C13H15ClO7 [P1] by r²SCAN+rVV10 shifted to the HSE06 gap => onset of direct absorption at 1 per μm 3.33 eV, calculated onset above band gap 0.19 eV, onset of direct absorption at 10 per μm 3.35 eV, direct absorption at 589 nm 0.00 per μm, efficiency of an ideal solar cell 0.5 μm thick by direct absorption 1.6 %
Ni3Cu [Cmmm] by r2SCAN meta-GGA => mean Bader charge (Ni) -0.02 e, mean Bader charge (Cu) 0.05 e
LiBi3S5 [C2/m] by r2SCAN meta-GGA => volume 24.4 Å³ per atom
Zn2Cr5(PO4)6 [P-1] by r²SCAN+U shifted to the HSE06 gap => refractive index at 589 nm (at 46° from a) 1.81, refractive index at 589 nm (at 32° from c) 1.84, refractive index at 589 nm (at 11° from b) 1.85
Ta3Au [P4/mmm] by r2SCAN meta-GGA => interband ε2 (0.5 eV) 94, interband ε2 (0.75 eV) 46, interband ε2 (1 eV) 38, interband ε2 (1.25 eV) 40, interband ε2 (1.5 eV) 31, interband ε2 (2 eV) 18
In3Ga9Al2 [Immm] by r2SCAN meta-GGA => nearest neighbours (Ga–Ga) 2.61 Å, nearest neighbours (Ga–Al) 2.74 Å, nearest neighbours (In–Ga) 3.06 Å
LaCH [C2/m] by r2SCAN meta-GGA => field gradient Vzz (La) -6.22 ×10²¹ V/m², field gradient's asymmetry (La) 0.13, quadrupole coupling size (La) 31.0 MHz, highest NQR line (La) 6.63 MHz, field gradient Vzz (C) -5.39 ×10²¹ V/m², field gradient's asymmetry (C) 0.00
Cr5Se8 [C2/m] by r2SCAN meta-GGA => states at the Fermi level 0.20 per eV per atom